Task: estimate the PBEsol result for the (010) surface of orthorhombic AsCoMg (space group No. 62) (7.9 Å film).
Answer: density of electronic states g(E) within roughly 0.2 eV on either side of the Fermi level 0.675 states/eV per atom

Task: estimate the PET-OMat-S (machine-learned potential) result for Si_Bi in orthorhombic Al2BiLaO6 (space group No. 44) (1 in 4).
Answer: ΔE_sub -0.6 eV

Task: estimate the r²SCAN+D3(BJ)-ATM result for Te substituting for I (site 1 of 2) in CsRb2YI6 (space group R3) (1 in 18) (remark: doubtful: it includes the strain energy of another functional's geometry).
Answer: ΔE_sub 2.4 eV

Q: What does HSE06 give for the (100) surface of tetragonal Mo4TaW4 (space group No. 139) (14.2 Å film)?
A: The theoretical band gap is 0.0 eV.